DFT-r2SCAN gives a Cl substitutional on Se in In₂GaTe₂Se in #5 (1 in 5) a length of lattice vector a of 7.509 Å, a lattice parameter b of 12.67 Å, a lattice constant c of 4.245 Å, a mean distance between the dopant and its 6 nearest neighbours of 3.155 Å and a volume change per atom of 2.178 %.
HISS predicts that a slab cut parallel to the (101) plane of NbIr intermetallic (about 9 Å thick, with V for the outermost Nb) has a near-Fermi-level density of states (DOS, window half-width ≈ 0.2 eV) of 0.438 states/eV per atom, a spin polarization near the Fermi level of -2.16 % and a maximum local spin moment of 2.261 Bohr magnetons.
HISS gives the (110) surface plane of Fe₄Pt intermetallic in #87 (9.2 Å film) a magnetization M of 2.59 μB per atom.
rev-vdW-DF2 gives the (100) surface plane of cadmium zinc selenide CdZnSe₂ in #31 (8.2 Å film) an electron affinity χ of 4.33 eV.
DFT-PBEsol predicts that RbCdInI₅Br in #1 has an atomic volume of 42.7 Å^3/atom.
HSE03 gives the (100) surface plane of tungsten molybdenum oxide WMo₂O₆ in #136 (7.4 Å film) (remark: doubtful: it includes the strain energy of another functional's geometry) a surface energy γ of 1.39 J/m^2.
r2SCAN+rVV10 gives the (100) surface of VCoNi2Si5 in Imm2 (5.7 Å film) a near-Fermi-level density of states (DOS, window half-width ≈ 0.2 eV) of 0.438 states/eV per atom.
r2SCAN+rVV10 gives a Cu substitutional on Cr in chromium indium sulfide Cr₂InS₄ in #141 (1 in 8) a near-Fermi-level density of states (DOS, window half-width ≈ 0.4 eV) of 0.298 states/eV per atom, a spin polarization near the Fermi level of 70.05 %, a total spin magnetic moment of the cell of 22.24 Bohr magnetons and a maximum local spin moment of 3.161 Bohr magnetons.
TM predicts that Cs₄Pb₄I₇Cl₅ in #6 has a calculated band gap E_g of 2.58 eV.
DFT (LDA) predicts that NbCr₄Ga intermetallic in #216 has a near-Fermi-level density of states (DOS, window half-width ≈ 0.4 eV) of 0.664 states/eV per atom.
rVV10 predicts that Ge2As2Te5 in P-3m1 has a calculated maximum bandgap in the neighbourhood of the Fermi energy of 0.294 eV and a calculated energy separation between the highest filled and lowest empty states of 0.294 eV.
PET-OMat-S (machine-learned potential) predicts that the (10-11) surface of Y2Ni2Se in R-3m (13.4 Å film) has a surface energy γ of 1.17 J/m^2.